DFT results

A (211)-oriented surface of Sr3PbGa8S16 [No. 70] was studied in DFT (r2SCAN), where its surface energy σ equals 0.46 J/m2.